Computed values

hcp Cd(10-11), 11.9 Å thick film
functional: LDA
remark: doubtful: the cells may differ in a second way, such as a distortion that only some of them made, so their differences needn't come from the stated change
density of states within about 0.2 eV of the Fermi level: 0.358 states/eV per atom

HfSe2 in P63/mmc, sheet, 3 layers
functional: PBE+D3(BJ)
electron affinity: 5.62 eV

scandium indium aluminum nitride ScInAlN3 in P3m1, neutral Sc vacancy (V_Sc), 24-atom supercell
functional: PBE
remark: doubtful: the moment doesn't fit the electron count, so bands are partly filled on this k-mesh
net spin moment of the cell: 2.261 μB
largest spin moment on one atom: 0.446 μB

PtAl intermetallic in P4/mmm
functional: MEAM (force field)
remark: doubtful: it relaxed to a cell whose proportions differ from the given one's by over 8%
volume: 14.0 Å³/atom

Mg2ZrO4 in Imma, Ti substituting for Zr, 1 in 4
functional: PBEsol
computed widest gap near the Fermi level: 3.074 eV
computed gap between filled and empty levels: 3.074 eV

ZrAs2S6 in P4_2/m
functional: BLYP
computed band gap: 0.80 eV

Cd4TeSe3 in P-43m
functional: PBE
shear modulus (Hill average): 14.78 GPa
Young's modulus (Hill average): 39.75 GPa
energy of mixing from CdTe and CdSe in the F-43m structure: 10.40 meV/atom
Poisson's ratio (Hill average): 0.345
longitudinal speed of sound in a polycrystal: 3.388 km/s
transverse speed of sound in a polycrystal: 1.648 km/s

tin platinum sulfide SnPtS4 in Imma, (110) facet, 5.1 Å thick film
functional: PBE0@PBE
electron affinity: 5.01 eV

HfGeZrTiO8 in C2, neutral O vacancy (V_O) (next to 1 Ge), vs. pure elements, 24 atoms/cell
functional: r²SCAN
formation energy: 4.28 eV

Zn4Se2STe in Pm
functional: RPBE
remark: doubtful: it includes the strain energy of another functional's geometry
formation energy: -0.59 eV/atom

Ga4Se3S in P3m1
functional: PBE+D3(BJ)
lattice constant a: 3.738 Å
lattice constant c: 31.63 Å

NbMo2 intermetallic in P-3m1, neutral Nb vacancy (V_Nb), 27-site supercell, μ_Mo at the Mo-rich limit
functional: PBEsol
formation energy: 3.38 eV

zinc cadmium sulfide Zn2CdS3 in Cmc2_1, (100) facet, 5.9 Å thick film
functional: r²SCAN
electron affinity: 3.55 eV

titanium tantalum carbide Ti3Ta5C4 in P3m1, Zr-on-Ti substitution (Zr_Ti) (site 3 of 3), with 11.1% zirconium
functional: LDA
density of states within about 0.4 eV of the Fermi level: 0.627 states/eV per atom

SnPtSSe3 in Pm, sheet, 1 layer
functional: vdW-DF-cx
remark: doubtful
electron affinity: 4.61 eV

HfMoCo4 intermetallic in F-43m
functional: PBE
density of states within about 0.4 eV of the Fermi level: 1.601 states/eV per atom